Calculated properties

compound & symmetry & system & functional & remark & result \\
\hline
H₃O⁺-assisted hydrolysis of the Sn–N bond of SnF₃-NHSn(OH)₃ (a model cluster for the oxidized tin nitride surface) in water & - & hydrolysis reaction, 3 additional explicit waters, etchant concentration 1 mol/L & ωB97M-V/SMD//B3LYP-D4 & this method missed its lab check; the metal has fewer neighbors than in many solids, so may react far more easily than its film; the metal may hold too few waters; ωB97M-V's barriers on metals are below measured ones; forms with a further bridge, which can be much lower, were left out & ΔG‡(25 °C, largest rise from reactants or any earlier minimum) 89.5 kJ mol⁻¹; base-10 logarithm of the per-bond Eyring rate in s⁻¹ at 25 °C and an etchant concentration of 1 mol L⁻¹ -2.9 \\
α-cristobalite SiO₂(101) slab with 4.9 single Si–OH groups per square nanometer of surface & - & reaction O-NbF4* + H2O → O-NbF3(OH)* + HF (co-reactant's ligand exchange; following O-H* + NbF5 → O-NbF4* + HF; the grafted Nb is bonded to one O and one OH of the surface), lateral cell size 1.63 nm² & HSE06-D3(BJ)//r²SCAN+rVV10 with a CCSD(T) cluster correction & not checked against measurements & pre-reaction adsorption energy (negative = energetically favorable) -0.84 eV; overall reaction energy ΔE (isolated reactants → isolated products) 0.38 eV; reaction energy ΔEr before product desorption, referenced to the separated reactants 0.01 eV; gaseous product desorption energy 0.37 eV \\
gaseous MoOCp(CO)(NO) & - & - & PBE0-D3(BJ)//ωB97X-D3(BJ) & - & triplet energy relative to the singlet state 26.8 kJ mol⁻¹ \\
hafnon (hafnium silicate) & - & Sb on the Hf site, charge 0, spin 1/2, about D2d symmetry, nucleus: O with 1 Si at 1.62 Å and 2 Hf at 2.11 to 2.27 Å, 4.54 Å from the atom with the most spin, mean of 4 alike & PBEsol on HSE06 geometries & this charge is never the stable one & isotropic hyperfine parameter a for ¹⁷O -7.21 MHz; ¹⁷O dipolar hyperfine coupling T (A∥ = a_iso + 2T) -2.15 MHz; Voronoi spin population of the atom 0.013 electrons \\
orthorhombic HfO₂ (hafnium oxide) & Pca2₁ & defect pair of Y on the Hf site and Ta on the Hf site, q = +1, S = 1/2, approximately C1 symmetry & DD-PBE0 on HSE06 geometries & the electron may be partly the host's own & total spin population on the Hf atoms -0.04 electrons; total spin population on the O atoms 1.04 electrons; total spin population on the Ta atoms 0.00 electrons; total spin population on the Y atoms 0.00 electrons \\
supported cluster of 2 zinc atoms on bare β-Si₃N₄(0001) & - & minimum-energy configuration found, non-reacted with the surface & HSE06+D3(BJ)//r²SCAN+rVV10 & the same calculation in r2SCAN+rVV10 missed its lab check; the surface is metastable, as it has a lower form; the flat form isn't level & energy released per atom on forming the adsorbed cluster from free gas-phase atoms (positive if exothermic) 1.76 eV \\
rhombohedral ZnInGaO₄ (indium gallium zinc oxide) & R3m & Mn on the Zn site, ordered model, q = +1, spin moment 4 μB, without phonon-carrier scattering, n_def = 1×10²⁰ cm⁻³ & HSE06 (partly with r²SCAN force constants) + T-matrix and Boltzmann transport & the same calculation in r2SCAN missed its lab check on dopants that give free carriers; the defect's scattering is probably a little low; leaves out scattering by the defect's spin or reorientation; the real, disordered material conducts heat much less well & ⟨τph-def⁻¹⟩ at 0.5 THz 0.011 ns⁻¹; ⟨τph-def⁻¹⟩ at 1 THz 0.18 ns⁻¹; ⟨τph-def⁻¹⟩ at 1.5 THz 1.1 ns⁻¹; ⟨τph-def⁻¹⟩ at 2 THz 3.0 ns⁻¹; ⟨τph-def⁻¹⟩ at 3 THz 48 ns⁻¹; ⟨τph-def⁻¹⟩ at 4 THz 33 ns⁻¹ \\
amorphous In-Ga-Zn oxide (In:Ga:Zn = 3:2:1) & - & In atom (bonded to 5 O; to 6 O without the defect; 2.56 Å from the defect) at an O vacancy (charge 0; the missing O was bonded to 3 In and 1 Ga; nearest metals Ga at 1.6 Å, In at 2.0 Å, In at 2.6 Å, In at 2.6 Å and In at 3.6 Å) & DFT (r2SCAN) & such values missed their lab check, which had only other elements; a learned potential made the glass & QCC C_Q for In-115 208 MHz; η (EFG) 0.75 \\
CCCO adsorbed on Rh(100) & - & - & RPBE//rev-vdW-DF2 & the same calculation in rev-vdW-DF2 missed its lab check & E_f [CH₄(g)/H₂O(g)/H₂(g) reference] 5.19 eV \\
terbium-doped ZrO₂ in the polar Pca2_1 phase, Tb on 18.8% of cation sites with compensating V_O on 4.69% of O sites & - & fully relaxed, single Zr₂₆Tb₆O₆₁ SQS & DFT (PBEsol) & not checked against measurements; the polar phase is strongly distorted; a more distorted form of the stress-free polar phase is lower & a lattice parameter 5.235 Å; b-axis lattice constant 5.125 Å; c lattice parameter 5.159 Å \\
Ru(CO)4 adsorbed on Ru(0001) precovered with 9.8 H per nm² & - & 1.02 nm² cell & optB88-vdW//rev-vdW-DF2 & the same calculation in rev-vdW-DF2 missed its lab check on clean surfaces; a ligand is bound by another atom than usual; it may split as it lands; an adsorbed state may be short-lived & coverage-induced change in adsorption energy from the clean surface (positive if weaker) 0.48 eV \\
hexagonal Al₃Ir & P6₃/mmc & free-standing (0001) nanofilm (thickness 3.1 nm), 24 atomic planes, both surfaces truncated at the Al plane 1.32 Å above the next Al/Ir plane & DFT (r2SCAN) & not checked against measurements; magnetic here, unlike the bulk, perhaps spuriously & E − E_bulk per atom at 0 K 0.090 eV atom⁻¹; surface excess energy based on nominal area at 0 K 1.46 J m-2 \\
hydroxylated α-Al₂O₃(0001) surface bearing 15.3 bridging OH per nm² & - & reaction O-H* + PCl3 → O-PCl2* + HCl (first ligand exchange), lateral cell size 1.37 nm² & transition-state theory on r²SCAN+rVV10 & this method missed its lab check on barriers & log10(k/s⁻¹) from the adsorbed state at 300 °C 6.7; log10(k/s⁻¹) from the adsorbed state at 400 °C 7.6 \\
amorphous ternary oxide containing indium and zinc in a mole ratio of 1 to 2 & - & O atom (bonded to 2 In and 2 Zn; to 2 In and 3 Zn without the defect; 2.68 Å from the defect) at interstitial H (charge -1; as a hydroxyl; nearest metals Zn at 2.4 Å, Zn at 2.5 Å, In at 2.9 Å, Zn at 3.0 Å and In at 3.1 Å) & DFT (r2SCAN) & such values missed their lab check; a learned potential made the glass; it may ionize in a larger cell; metals trap two of the electrons, and in HSE06 such forms are almost never as stable as charge +1; includes a lasting rearrangement of the glass & ¹⁷O quadrupolar coupling constant C_Q 1.28 MHz; η (EFG) 0.71 \\
amorphous ternary oxide containing indium and gallium in a mole ratio of 1 to 2 & - & O atom (bonded to 3 In and 1 Ga; 2.78 Å from the defect) at an O vacancy holding one H (charge -1; as H on metal; the missing O was bonded to 1 In and 2 Ga; nearest metals Ga at 1.5 Å, In at 1.6 Å, Ga at 2.3 Å, Ga at 3.3 Å and In at 3.4 Å) & DFT (r2SCAN) & such values missed their lab check; a learned potential made the glass; metals trap two of the electrons, and in HSE06 such forms are almost never as stable as charge +1 & ¹⁷O quadrupolar coupling constant C_Q 1.78 MHz; η (EFG) 0.47 \\
polar orthorhombic (Pca21) ZrO2 with La on 3.12% of the cation sites and V on 3.12% of the cation sites & - & stress-free, one quasi-random Zr30LaVO64 cell & r²SCAN+rVV10 & not checked against measurements & average high-frequency dielectric constant ε∞ 5.13 \\
clean Ir(100) surface after uptake of 27.2 F atoms/nm² & - & removal of one surface atom as IrF4(g), A = 1.18 nm² per surface cell & RPBE//r²SCAN+rVV10 & not checked against measurements; a rebuilt layer, which a real surface needn't reach; an upper bound & energy of removal at the most favourable site found, using surface ligands where any are needed -0.18 eV \\
a free-standing (111) film of 6 cation layers cut from polar orthorhombic (Pca21) Hf0.5Zr0.5O2 & - & polar axis c, Hf and Zr in alternate planes, 1×2 cell, with 2 × (OH⁻ added on the positive face and H⁺ added on the negative face), doped with 1 Si for Hf per 91 Å² cell, dopants in the outermost cation layer at the polarization's negative face & r²SCAN+rVV10 & not checked against measurements; sensitive to the arrangement of H; the k-mesh can miss a band edge & ionization energy at the positive polar face 6.58 eV; ionization potential of the negatively polarized surface 6.25 eV; E_vac − E_CBM at the positive polar face 2.50 eV; electron affinity of the negative polar surface 2.17 eV; calculated E_gap (counting any surface states) 4.08 eV \\
a shorted capacitor of polar (Pca21) ZrO2 (111) between Ru(0001) electrodes & - & 6 cation planes thick, hcp Ru strained to fit the film, abrupt single-domain model, polarization counted from cubic fluorite, with 1 O removed for each outermost cation at its top interface, polarized away from the top interface, planes counted from the interface that the polarization points away from & r²SCAN+rVV10 & not checked against measurements & out-of-plane component of the cation–anion relative polar displacement for cation layer 2 0.20 Å; out-of-plane component of the cation–anion relative polar displacement for cation layer 3 0.20 Å; out-of-plane component of the cation–anion relative polar displacement for cation layer 4 0.20 Å; out-of-plane component of the cation–anion relative polar displacement for cation layer 5 0.20 Å; out-of-plane component of the cation–anion relative polar displacement for cation layer 6 0.25 Å \\
iron atom replacing hafnium in a free-standing 1T-HfSe₂ monolayer & - & - & rev-vdW-DF2 & depends on the cell's size; not checked against measurements & formation energy when neutral (from bcc Fe and hcp Hf) 4.49 eV \\
hydroxylated β-Ga2O3(010), with 5.8 terminal OH and 5.8 bridging OH per nm² & - & reaction O-H* + Ti(NMe2)4 → O-Ti(NMe2)3* + HNMe2 (first ligand exchange), 1.37 nm² cell & r²SCAN+rVV10 & - & Ti-O bond length of the newly formed bond in the product 1.82 Å \\
perovskite-phase CaTiO₃ with 1 indium and 1 tantalum co-substituted for titanium in every 8 formula units & - & most stable of the configurations tested, unstressed, P1 space group & HSE06 on r²SCAN+rVV10 geometries & not checked against measurements & calculated E_gap 3.77 eV \\
single Ge atom adsorbed on a suspended 2H-MoSe₂ monolayer & - & - & hybrid DFT (HSE06) & - & preferred charge state when the Fermi level lies at the middle of the band gap 0.00 e; stable charge state, max. 2 e; most negative stable charge state 0.00 e \\
interstitial O near SiO₂ on Si-strained Si₀.₇₅Ge₀.₂₅(001) & - & depth 0.8 Å in Si₀.₇₅Ge₀.₂₅ (interface 2), 2-fold Si coordination for q = 0, 2-fold for q = -2 & hybrid DFT (HSE06) & one site in one model; its rebonding leaves an atom further out short of a bond & total spin moment in charge state -2 0.00 Bohr magnetons; shortest bond length of the O atom, to Si, charge state -2 1.672 Å; atomic charge of O in the intrinsic atomic orbital basis, charge state -2 -0.95 e \\